| compound | space group | system | theory | remark | result |
|---|---|---|---|---|---|
| TiPt₅(100) surface | Cmmm | t_film = 3.9 Å | r²SCAN | - | work function 5.4 eV |
| Rh | Fm3̄m | substitutional lead impurity, 1 out of 27 | r²SCAN | - | lattice constant a 3.828 Å; mean distance from the doped site to its 12 nearest neighbours 2.754 Å; change in volume per atom 2.251 % |
| wolframite-type ScTaO₄ | - | aluminum substitutional on tantalum, 1 out of 4 | DD-r²SCANH | doubtful | calculated widest gap near the Fermi level 3.032 eV |
| Nb4VIr5 | P4/mmm | - | r²SCAN+SOC | - | density of states within about 0.2 eV of the Fermi level 0.878 states/eV per atom |
| Sc3Ru2Ni | P4/mmm | neutral Sc-on-Ru antisite, 24-atom cell | GGA-PBEsol | doubtful | density of states within about 0.4 eV of the Fermi level 0.501 states/eV per atom |
| Ti₂RuRh(110) surface | Fm3̄m | t_film = 6.5 Å | r²SCAN | - | mean distance to the nearest neighbour 2.600 Å; distance between the film's outermost nuclei 4.432 Å; shortest distance between two atoms 2.527 Å |
| Ca₂Zn₃Ga₄Si | P4̄m2 | neutral missing zinc atom (5-fold site), 30 atoms per supercell | HSE | - | density of states within about 0.4 eV of the Fermi level 0.245 states/eV per atom |
| HfSn2S3Se3 | R3 | sheet, 3 layers | HSE06+D3 | - | mean distance to the nearest neighbour 2.576 Å; height between the outermost atoms 15.62 Å; mean spacing of the layers 6.316 Å |
| Ti₂TaAl₉ | C2/m | - | PET-MAD-S 1.6 (machine-learned potential) | - | lowest optical phonon at the zone centre (negative if imaginary) 122.7 cm⁻¹ |
| Ta₆CoC₃S₆ | C2/m | neutral missing tantalum atom (6-fold site), 32 atoms per supercell | r²SCAN+rVV10 | - | density of states within about 0.4 eV of the Fermi level 0.347 states/eV per atom; spin polarisation near the Fermi level -5.89 %; net spin moment of the cell 4.118 μB; largest spin moment on one atom 1.961 μB |
| pyrochlore Lu₂Sn₂O₇ | - | yttrium substitutional on lutetium, 1 out of 8 | r²SCAN+rVV10 | - | calculated widest gap near the Fermi level 3.473 eV; calculated gap between filled and empty levels 3.473 eV |
| Cd₅Zn₂Se₇ | Cm | sulfur substitutional on selenium (site 1 of 7), 1 out of 21 | GGA-PBEsol | - | calculated widest gap near the Fermi level 0.551 eV; calculated gap between filled and empty levels 0.551 eV |